interstitial H in amorphous In-Ga-Mg oxide (In:Ga:Mg = 1:1:1), 154-atom sample no. 6 by HISS (remark: a learned potential made the glass; not checked against measurements) -> position of the (+1/-1) defect level below the bottom of the conduction band (energetically most favourable site for each charge, hydride centres only at -1) -0.07 eV, depth of the thermodynamic transition level ε(+1/-1) below the CBM, using the most stable site for each charge 0.43 eV
MgO (Fm-3m), N on O's site, net spin 1 μB at charge +2 and 2 μB at charge +1 by HISS (remark: one charge is never the lowest (negative U); a lower electronic state was found; one vibration describes it poorly; from an extrapolated curve; such values missed their lab check) -> electron–phonon coupling strength (Huang–Rhys factor) in charge state +2, from the geometry of charge state +1 22
amorphous multicomponent oxide with In, Ga and Zn cations in a mole ratio of 3:1:2, Zn atom (neighbours O at 1.91, 1.92, 2.00 and 2.03 Å; nearest metal Ga at 2.77 Å; 3.78 Å from the defect) at interstitial H (charge +1; as a hydroxyl; nearest metals Ga at 2.3 Å, In at 2.7 Å, In at 2.7 Å, In at 2.9 Å and In at 2.9 Å) by DFT-r2SCAN (remark: not checked against measurements; a learned potential made the glass; includes a lasting rearrangement of the glass; without the cell's charged background, about 0.2 eV higher per unit of positive charge; with the core hole its sign may differ) -> Zn 1s binding energy shift without final-state effects, relative to the Zn average in the defect-free film -0.02 eV, initial-state zinc 1s core-electron binding energy minus that of the same atom without the defect 0.36 eV
an O vacancy holding one H in amorphous In-Mg oxide (In:Mg = 5:1), mean over sites by HSE06 + transition-state theory with r2SCAN prefactors (remark: a learned potential made the glass; not checked against measurements) -> log10 rate constant (s⁻¹) at 100 °C for transfer of H from metal to oxygen forming OH, lowest-barrier path, charge state +1 -0.8, log10 rate constant (s⁻¹) at 250 °C for transfer of H from metal to oxygen forming OH, lowest-barrier path, charge state +1 3.1, log10 rate constant (s⁻¹) at 400 °C for transfer of H from metal to oxygen forming OH, lowest-barrier path, charge state +1 5.4
(101)-oriented alpha-cristobalite SiO<sub>2</sub> with 4.9 Q3 Si-OH surface sites per nm², band of the bend of OH bonded to Si (mixed with the Si-O stretch of OH bonded to Si; the 3rd highest in wavenumber of 3 such; 2 modes per cell) at the reacting site before the step Sn-O-H* + HfCl4 → Sn-O-HfCl3* + HCl (earlier: SnCl4 binds at O-H and loses Cl as HCl, then H2O replaces the grafted group's Cl with OH, releasing HCl (three times)), supercell cross-section 1.6 nm² by DFT-PBEsol (remark: not checked against measurements; rough, from few k-points) -> in-plane infrared intensity I<sub>x</sub> + I<sub>y</sub> per cell 130 km/mol
β-Si3N4(0001) with 6.0 NH2 and 6.0 NH per nm², band of the wag of NH2 bonded to Si (mixed with the bend of NH bonded to two Si; one mode per cell) at the reacting site after the step Ru(dmbd)(CO)3 → Ru(dmbd)(CO)2* + CO (dmbd = 2,3-dimethylbutadiene), 1.5 nm² cell by r2SCAN+rVV10 (remark: such values missed their lab check in r2SCAN+rVV10; the product may have lower forms; less sure, as it couples to atoms that were held) -> harm. freq. 716 cm-1
the product complex of the gas-phase reaction Mo((CH3)3CN)2(N(CH3)2)2 + SiH3OH → Mo((CH3)3CN)2(N(CH3)2)(OSiH3) + HN(CH3)2, singlet; second reactant: a molecular model of a lone silanol, in its smallest model; surface modeled: silica by ωB97X-D3(BJ) -> ΔS(298 K, 1 bar) relative to separated reactants -202.7 J/(mol K), net Hirshfeld charge on the first reactant moiety 0.24 e
reaction CO* → C* + O* on Al-terminated γ-TiAl(110) precovered with 17.5 Al per nm², cell cross-section 1.37 nm^2 by harmonic transition-state theory on rev-vdW-DF2 (remark: this method missed its lab check on clean surfaces' barriers) -> log10 of the forward rate constant in s⁻¹ at 200 °C 12.0, log10 of the forward rate constant in s⁻¹ at 300 °C 12.2, log10 of the forward rate constant in s⁻¹ at 400 °C 12.3, log10 of the backward rate constant in site⁻¹ s⁻¹ at 300 °C and unit coverages -2.9, log10 of the reactive uptake coefficient per gas-surface collision at T = 300 °C 0.0
the gas-phase dissociative electron attachment e⁻ + NiMe2(tmeda) → NiMe(tmeda) + CH3⁻, tmeda: tetramethylethylenediamine by B2GP-PLYP-D3(BJ)//ωB97X-D3(BJ) (remark: not checked against measurements) -> 0 K thermochemical threshold energy 1.79 eV
amorphous indium-gallium oxide (2:1 In:Ga), In atom (bonded to 6 O; 2.66 Å from the defect) at interstitial H (charge +1; as a hydroxyl; nearest metals Ga at 2.2 Å, Ga at 2.5 Å, In at 2.7 Å, In at 2.8 Å and Ga at 2.8 Å) by HSE06 on r2SCAN geometries (remark: such values missed their lab check, which had only other elements; a learned potential made the glass) -> QCC C_Q for In-115 230 MHz
As dangling bond (backed by one Al, one Ga and one In) with added S near the interface of Al<sub>2</sub>O<sub>3</sub> on As-terminated In<sub>0.5</sub>Ga<sub>0.5</sub>As(001), In<sub>0.5</sub>Ga<sub>0.5</sub>As side of interface 2 with Al<sub>2</sub>O<sub>3</sub> (lower In<sub>0.5</sub>Ga<sub>0.5</sub>As(001) face, As-terminated), distance 0.8 Å by DFT-r2SCAN (remark: one site in one model; shallow levels aren't counted; a lower structure may be missing; the passivant also bonds to other atoms; a nearby site is lower; a lower state of another sort isn't counted) -> stable defect charge at E<sub>F</sub> − E<sub>V</sub> = 0, with E<sub>V</sub> that of In<sub>0.5</sub>Ga<sub>0.5</sub>As 0.00 e, stable charge state at the CBM of In<sub>0.5</sub>Ga<sub>0.5</sub>As -1 e
Ca-doped InAs (F-43m, 6.25% of In sites substituted, 1.1×10²¹ cm⁻³), regular array of uncharged dopant atoms, r2SCAN+rVV10-optimized cell of the undoped host, spin-orbit effects omitted by LAK on r2SCAN geometries (remark: not checked against measurements) -> computed undoped host band gap 0.589 eV
Hf<sub>0.5</sub>Zr<sub>0.5</sub>O<sub>2</sub>:(Sc,P) in the polar Pca2₁ phase, on 6.25% and 6.25% of cation sites respectively, no applied stress, one SQS realization with cell contents Hf<sub>14</sub>Zr<sub>14</sub>Sc<sub>2</sub>P<sub>2</sub>O<sub>64</sub> by r2SCAN+rVV10 (remark: not checked against measurements) -> average high-frequency dielectric constant ε<sub>∞</sub> 4.77
hydroxylated α-Al2O3(0001), with 15.3 bridging OH per nm², band of the twist of CH2 bonded to C and Ru (mixed with the rock of CH3 bonded to C; rock of CH2 bonded to C and Ru; one mode per cell) at the reacting site after the step Ru(dmbd)(CO)3 → Ru(dmbd)(CO)2* + CO (dmbd = 2,3-dimethylbutadiene), 1.4 nm² cell by DFT-PBEsol (remark: not checked against measurements; the product may have lower forms) -> out-of-plane IR intensity per cell 7.2 km/mol
diamond (carbon), complex of the hydrogen interstitial and substitutional tin (H<sub>i</sub>–Sn<sub>C</sub>), most favourable atomic arrangement for each defect charge by DD-r2SCAN (remark: the pair may not be bound) -> (0/-1) CTL above the VBM 4.00 eV, pressure coefficient of the energy separation from the VBM up to the (0/-1) level 3 meV/GPa, linear pressure coefficient of E<sub>CBM</sub> − ε(0/-1) 3 meV/GPa
gallium mononitride, complex of an indium substitutional on gallium and a cadmium substitutional on gallium (In<sub>Ga</sub>–Cd<sub>Ga</sub>), charge 0, spin 1/2, about Cs symmetry, nucleus: N with 3 Ga at 1.94 to 1.95 Å and 1 Cd at 2.25 Å, with the most spin by PBEsol on HSE06 geometries -> a<sub>iso</sub>(¹⁴N) 8.21 MHz, dipolar hyperfine coupling T of ¹⁴N (A∥ = A<sub>iso</sub> + 2T) 12.5 MHz, ¹⁴N nuclear quadrupole coupling constant 1.11 MHz, site spin magnetisation (Voronoi-cell integration) 0.262 electrons
Si diffusion along the Σ11 symmetric tilt grain boundary of fcc Ir with boundary plane (113) and tilt axis [1-10] by DFT-r2SCAN (remark: this method missed its lab check) -> excess energy of Si on a substitutional site over the most favorable Si configuration there 0.00 eV, energy of the Si–vacancy complex on Ir sites above the most stable Si configuration there 1.20 eV
Al<sub>2</sub>O<sub>3</sub> on GaSb(001) with Ga termination, O atom (bonded to 1 Al at 1.71 Å and 2 Ga at 1.97 to 2.03 Å; 0.4 Å into the GaSb from the interface) in a stack by r2SCAN ΔSCF on HSE06 geometries (remark: atoms' shifts narrowly missed their lab check; one small model of the interface; includes this model's interface dipole) -> O 1s binding energy shift relative to the average inside the amorphous Al<sub>2</sub>O<sub>3</sub> -2.07 eV
a single Ir adatom on bare β-Mo2N(001) by RPBE (remark: the same calculation in r2SCAN+rVV10 missed its lab check on barriers; the adatom is metastable, as it's lower once it enters or rearranges the surface) -> hopping barrier along the easiest diffusion direction 1.446 eV, second-lowest directional hopping barrier for surface diffusion 1.451 eV
a regular Si-O bond near the interface of SiO2 on the polar faces of 4H-SiC (model 3), 0.2 Å into the amorphous SiO2 from interface 1, the Si face, (0001), of 4H-SiC against SiO2, total charge 0, reaction: Si-O + HF → Si-F + H-O by DFT-HSE06 (remark: one path at one site in one model; not checked against measurements) -> energy of the reaction-path starting point relative to the neutral site and HF at infinite separation 0.03 eV, transition-state energy relative to the isolated neutral site and gas-phase HF 0.82 eV, ΔE<sub>FS</sub> vs. neutral site + HF(g) -0.79 eV
a free-standing (111) film of 5 cation layers cut from monoclinic (P21/c) Hf0.5Zr0.5O2, Hf and Zr in alternate planes, with 4 HF taken up on each face per 49 Å² cell by r2SCAN+rVV10 (remark: not checked against measurements) -> surface stress along the 7.29 Å cell edge (tensile positive) -1.32 N/m, tension-positive surface stress at right angles to the cell's 7.29 Å side -0.33 N/m, absolute off-diagonal component of the surface stress tensor, with one axis along the 7.29 Å cell edge 0.10 N/m
clean (111) surface of platinum, band of the Hf-Cl stretch of Cl bonded to Hf (2 modes per cell) at the reacting site after the step HfCl4 → HfCl3* + Cl*, supercell cross-section 1.1 nm² by rev-vdW-DF2 (remark: the product may have lower forms) -> ⟨d⟩ of the stretching bonds 2.339 angstrom
lone Pt adatom at a square-microfaceted A step on Hf(0001) by r2SCAN+rVV10 (remark: this method missed its lab check on barriers; the slab's magnetism may be an artefact) -> E<sub>a</sub> for hopping along the step foot 0.767 eV, Schwoebel barrier for hopping over the step edge (descent saddle less terrace saddle) 0.977 eV, excess energy of the exchange-descent transition state over the terrace-diffusion transition state 0.502 eV
clean (110) surface of molybdenum, loss peak (mostly the umbrella of CH3 bonded to C; the lower in wavenumber of 2 such) in the infrared difference spectrum (after less before, reacting groups only, field normal to the surface, 20 cm-1 line width) of the step Et* → CH2=CH2* + H* (earlier: Et is adsorbed alone), supercell cross-section 1.1 nm² by r2SCAN+rVV10 (remark: not checked against measurements; the product may have lower forms) -> equivalent single-line IR intensity of the bleach (peak-height basis, per cell) 3.5 km/mol